DFT results

Rb2AgCuCl4 (rubidium silver copper chloride) in Fddd, No. 70 by r2SCAN+rVV10 shifted to the HSE06 gap -> refractive index at 589 nm (along a) 1.74, refractive index at 589 nm (along b) 1.73, refractive index at 589 nm (along c) 1.71
Ce3NpO8 (cerium neptunium oxide) in R-3m, No. 166 by r2SCAN shifted to the HSE06 gap -> refractive index at 589 nm (across c) 2.61, refractive index at 589 nm (along c) 3.31
Rb2Pt(H2O2)(CN)4 in C2/c, No. 15 by r2SCAN shifted to the HSE06 gap -> refractive index at 589 nm (perpendicular to the bc plane) 1.81, refractive index at 589 nm (along b) 1.81, refractive index at 589 nm (along c) 2.07
Sr3CoRhO6 (strontium cobalt rhodium oxide) in C2/c, No. 15 by r2SCAN+U shifted to the HSE06 gap -> refractive index at 589 nm (at 26° from c) 1.59, refractive index at 589 nm (along b) 1.85, refractive index at 589 nm (at 30° from a) 2.82
ZrPN3 in C2/c, No. 15 by r2SCAN shifted to the HSE06 gap -> refractive index at 589 nm (at 26° from a) 2.48, refractive index at 589 nm (along b) 2.51, refractive index at 589 nm (at 41° from c) 2.68
NiB4O7 in P6522, No. 179 by r2SCAN+U shifted to the HSE06 gap -> refractive index at 589 nm (across c) 1.76, refractive index at 589 nm (along c) 1.74
In6Sn8S19 in P1 by r2SCAN shifted to the HSE06 gap -> refractive index at 589 nm (at 17° from b) 3.44, refractive index at 589 nm (at 39° from c) 3.54, refractive index at 589 nm (at 20° from a) 3.69
Hg5I2 (mercury iodide) in C2/m, No. 12 by r2SCAN+rVV10 shifted to the HSE06 gap -> refractive index at 589 nm (nearly perpendicular to the ab plane) 3.67, refractive index at 589 nm (along b) 3.79, refractive index at 589 nm (at 3° from a) 5.08
C15H15O2RuS in P-1 by r2SCAN+rVV10 shifted to the HSE06 gap -> refractive index at 589 nm (at 47° from a) 1.84, refractive index at 589 nm (at 34° from b) 1.97, refractive index at 589 nm (at 20° from c) 2.10
KNaRhF6 (potassium sodium rhodium fluoride) in P312, No. 149 by r2SCAN shifted to the HSE06 gap -> refractive index at 589 nm (across c) 1.55, refractive index at 589 nm (along c) 1.51
C10H10K2O8S2 in P21/c, No. 14 by r2SCAN+rVV10 shifted to the HSE06 gap -> refractive index at 589 nm (nearly perpendicular to the ab plane) 1.58, refractive index at 589 nm (at 9° from a) 1.86, refractive index at 589 nm (along b) 1.92
PTeCl9 in Ima2 by r2SCAN+rVV10 shifted to the HSE06 gap -> refractive index at 589 nm (along a) 2.08, refractive index at 589 nm (along b) 2.17, refractive index at 589 nm (along c) 2.18
C13H13BrO4S in P-1, No. 2 by r2SCAN+rVV10 shifted to the HSE06 gap -> refractive index at 589 nm (at 50° from b) 1.61, refractive index at 589 nm (at 31° from c) 1.80, refractive index at 589 nm (at 24° from a) 1.94
NH4(H3PO4)(H2PO4) in P21/c, No. 14 by r2SCAN+rVV10 shifted to the HSE06 gap -> refractive index at 589 nm (at 37° from a) 1.49, refractive index at 589 nm (along b) 1.54, refractive index at 589 nm (at 24° from c) 1.55
CsMgCrF6 (cesium magnesium chromium fluoride) in P312, No. 149 by r2SCAN+U shifted to the HSE06 gap -> refractive index at 589 nm (across c) 1.44, refractive index at 589 nm (along c) 1.43
Ti-Ni-Pt-Sn compound Ti2NiPtSn2 in Pm, No. 6 by r2SCAN shifted to the HSE06 gap -> refractive index at 589 nm (along c) 5.43, refractive index at 589 nm (along b) 5.80, refractive index at 589 nm (perpendicular to the bc plane) 5.94